BN (F-43m), C on N's site next to interstitial H, charge 0, Cs symmetry by HSE06 at r2SCAN's lattice → bond length r(H–C) in the defect centre 1.073 Å
cubic diamond (carbon), V_C–Hᵢ center, charge -2, Cs symmetry by RPBE at r2SCAN's lattice (remark: may depend on the cell's size and k-points) → bond length r(H–C) in the defect centre 1.105 Å